Computed values

Task: estimate the rev-vdW-DF2 result for Ta(CH3C(CH2)CH3)Cl4 adsorbed on a (110)-oriented, aluminum-terminated Al3Ta substrate (remark: some starts fell apart, so it may be short-lived).
Answer: Bader charge on the adsorbate (net) -1.34 e, work-function difference between the surface with and without the adsorbate, one adsorbate per 1.4 nm² 0.16 eV and highest harmonic vibrational frequency of the adsorbate 3046 cm⁻¹

Task: estimate the r2SCAN result for an O atom (bonded to 3 In and 1 Zn; 3.80 Å from the defect) at an O vacancy holding two H (charge +2; as one H on metal and a hydroxyl; the missing O was bonded to 2 In and 1 Zn; nearest metals In at 2.0 Å, In at 2.1 Å, Zn at 2.3 Å, In at 3.2 Å and Zn at 3.3 Å) in amorphous multicomponent oxide with In, Ga and Zn cations in a mole ratio of 5:1:3 (remark: not checked against measurements; a learned potential made the glass; without the cell's charged background, about 0.2 eV higher per unit of positive charge; with the core hole its sign may differ).
Answer: initial-state O 1s binding energy relative to the average for oxygen in the defect-free film 0.18 eV and initial-state O 1s core-level binding energy shift relative to the same atom in the defect-free structure 0.13 eV

Task: estimate the LDA result for wurtzite GaN with Li on 12.5% of the cation sites and Ta on 12.5% of the cation sites (stress-free, one quasi-random Ga36Li6Ta6N48 cell) (remark: not checked against measurements; the gap is narrow, which makes responses unsure; functionals disagree widely).
Answer: thickness-extensional coupling factor squared, k_t² 0.0 %

Q: What does r2SCAN give for an In atom (bonded to 5 O; 2.85 Å from the defect) at interstitial H (charge -1; as a hydroxyl; nearest metals Zn at 2.4 Å, Zn at 2.6 Å, In at 2.8 Å, In at 2.8 Å and In at 2.9 Å) in InGaZnO4 in the amorphous phase (remark: such values missed their lab check, which had only other elements; a learned potential made the glass; it may ionize in a larger cell; metals trap two of the electrons, and in HSE06 such forms are almost never as stable as charge +1)?
A: The ¹¹⁵In C_Q is -277 MHz and the EFG asymmetry parameter η is 0.81.

Task: estimate the ωB97M-V//ωB97X-D3(BJ) result for the gas-phase dissociation 4-FC6H4NH2⁺ → C6H5FN⁺ (SMILES [NH]c1ccc(F)cc1) + H (parent molecule: 4-fluoroaniline) (remark: not checked against measurements).
Answer: 0 K dissociation energy 4.10 eV

Q: What does HISS give for near-interfacial V_O defect with one F atom added, a-HfO2 on a-InGa3Zn2O8 (in the amorphous InGa3Zn2O8, 1.4 Å away from interface 1) (remark: one site in one model; shallow levels aren't counted; includes a wider rearrangement of the stack)?
A: The stable charge q between the valence and conduction band edges of a-InGa3Zn2O8 is 1 e.

Q: What does optB86b-vdW on r2SCAN geometries give for Co diffusion via vacancies in WSi2 (I4/mmm) (W-site substitutional–vacancy pair, vacancy also on the W site) (remark: not checked against measurements; an upper bound; activation energies built on it missed their lab check)?
A: The migration barrier within the (001) plane is 6.17 eV, the upper limit on the migration energy for diffusion in all three dimensions is 6.64 eV and the highest saddle-point energy for solute jumps, relative to the most stable solute–vacancy pair is 3.28 eV.

Task: estimate the CCSD(T)//ωB97X-D3(BJ) result for the gas-phase dissociative electron attachment e⁻ + Mo(NtBu)H → Mo(NtBu)⁻ + H (remark: not checked against measurements; some of this molecule's thresholds have a large triples correction).
Answer: thermochemical onset at 0 K 2.13 eV

Q: What does B2GP-PLYP-D3(BJ)//ωB97X-D3(BJ) give for the polar dissociation of an isolated MnH(CO)4 molecule to MnH(CO)3⁻ and CO⁺ by electron impact (remark: not checked against measurements; the double hybrid and the other functionals disagree)?
A: The thermochemical onset at 0 K is 15.26 eV.

Q: What does r2SCAN+rVV10 give for wurtzite Ga0.75Sc0.25N:O with 6.25% anion-site substitution and 2.08% of cation sites vacant for charge compensation (σ = 0, single SQS configuration, Ga35Sc12N45O3) (remark: not checked against measurements)?
A: The lattice parameter a is 3.267 Å and the cell length c is 5.191 Å.

Task: estimate the ωB97M-V//PBE0-D3(BJ) result for the gas-phase reaction SiH2I2 + NH3 → SiH2I(NH2) + HI.
Answer: ΔrH(298 K) 13.2 kJ mol⁻¹, Gibbs free energy of reaction at 298 K and 1 bar 12 kJ mol⁻¹, Gibbs free energy of reaction at 500 K and 1 bar 11 kJ mol⁻¹ and Gibbs free energy of reaction at 700 K and 1 bar 9 kJ mol⁻¹

Q: What does r2SCAN + SOC give for Ca5Cu2Cd (I4/mcm) (r2SCAN-optimized geometry)?
A: The ρλ along the a axis at constant λ is 19.6 ×10⁻¹⁶ Ω m², the (ρ₀λ)_c, constant mean free path is 26.1 ×10⁻¹⁶ Ω m² and the ρλ (constant λ, from direction-averaged σ) is 21.4 ×10⁻¹⁶ Ω m².

Task: estimate the ωB97X-D3(BJ) result for gaseous In(OAc)2⁻ (singlet, anion of: bis(acetato)indium).
Answer: ZPE correction 2.742 eV

Task: estimate the rev-vdW-DF2 result for Al(Me-amd)(C2H5) adsorbed on Al-terminated RuAl(100) (Me-amd: N,N'-dimethylacetamidinate).
Answer: work-function difference between the surface with and without the adsorbate, one adsorbate per 1.07 nm² 0.06 eV and highest harmonic vibrational frequency of the adsorbate 2994 cm⁻¹

Q: What does r2SCAN give for a freestanding 0.69-nm-thick (11-20)-oriented thin film of Os (P63/mmc) (thickness 5 ML, temperature 300 K, current direction [0001], resolved by atomic-sphere weights)?
A: The relative contribution of atomic layer 1 from the top to the ballistic conductance is 24.9 %, the relative contribution of atomic layer 2 from the top to the ballistic conductance is 16.6 % and the relative contribution of atomic layer 3 from the top to the ballistic conductance is 16.9 %.

Task: estimate the harmonic transition-state theory on RPBE//rev-vdW-DF2 result for the reaction H2* → 2 H* on Ru(0001) precovered with 5.9 C2H5 per nm² (1.02 nm² cell) (remark: a stray imaginary mode, so a lower structure may lie near; an adsorbed state may be short-lived; getting through the layer probably has a higher barrier; no saddle, as the path falls straight to the products).
Answer: log10 k_fwd (s⁻¹) at 200 °C 9.5, log10 k_fwd (s⁻¹) at 300 °C 9.7 and log10 k_fwd (s⁻¹) at 400 °C 9.8

Task: estimate the r2SCAN result for an O atom (bonded to 1 In and 3 Zn; 3.69 Å from the defect) at interstitial H (charge +1; as a hydroxyl; nearest metals Zn at 2.5 Å, Zn at 2.5 Å, Zn at 2.6 Å, Zn at 2.6 Å and Zn at 2.6 Å) in amorphous In-Zn oxide (In:Zn = 1:3) (remark: such values missed their lab check; a learned potential made the glass; includes a lasting rearrangement of the glass).
Answer: nuclear quadrupole coupling constant C_Q of ¹⁷O 2.36 MHz and EFG asymmetry parameter η 0.66

Q: What does CCSD(T)//PBE0-D3(BJ) give for the gas-phase reaction TaH5 + H2O → TaH4(OH) + H2 (remark: not checked against measurements)?
A: The ΔrH(298 K) is -203.5 kJ mol⁻¹.

Task: estimate the r2SCAN molecular dynamics result for one impact of a neutral 8 eV He atom on clean W(100) surface (normally incident, aimed 1.86 Å from one top-layer W atom and 1.99 Å from another, substrate temperature 0 K, depths relative to the highest substrate atom, negative above it) (remark: one trajectory, not a mean).
Answer: total kinetic energy of the slab atoms after 22.8 fs 0.14 eV, total kinetic energy of the slab atoms after 26.6 fs 0.30 eV, total kinetic energy of the slab atoms after 40.8 fs 0.82 eV, total kinetic energy of the slab atoms after 49.3 fs 0.77 eV, total kinetic energy of the slab atoms after 53 fs 0.68 eV and total kinetic energy of the slab atoms after 60.2 fs 0.48 eV

Task: estimate the CCSD(T)//ωB97X-D3(BJ) result for the gas-phase dissociative electron attachment e⁻ + W(NH2)2 → W(NH2) + NH2⁻ (remark: not checked against measurements; a ground state's spin is unsure).
Answer: thermochemical onset at 0 K 3.16 eV

Task: estimate the RPBE//rev-vdW-DF2 result for the decomposition of surface-bound CCCC to 2 surface-bound C2 fragments on aluminum/iridium-terminated IrAl(110) (remark: not checked against measurements).
Answer: reaction energy with each species adsorbed separately -0.59 eV

Q: What does r2SCAN on r2SCAN+rVV10 geometries give for a Mo atom (in ClMoO2; bonded to 2 O and Cl, and to 2 O of the surface) of the adsorbed product of the step O-H* + MoO2Cl2 → O-MoO2Cl* + HCl on hydroxylated (-111) surface of monoclinic ZrO2 with 4.5 bridging OH groups per nm² (coverage = 0.75/nm2) (remark: the product may have lower forms)?
A: The Mo Bader charge (ground state) is 2.63 e.

Task: estimate the r2SCAN+rVV10 result for wurtzite GaN with Ca on 8.33% of the cation sites and Hf on 8.33% of the cation sites ((0001) film at -2% biaxial strain, one quasi-random Ga40Ca4Hf4N48 cell) (remark: not checked against measurements).
Answer: lattice parameter a 3.197 Å and cell length c 5.300 Å

Task: estimate the optB88-vdW//rev-vdW-DF2 result for *(CH3)3CN + *O → *CH3C(CH2)(CH3)N + *OH on Mo(110) (remark: not checked against measurements).
Answer: reaction energy with each species adsorbed separately 0.96 eV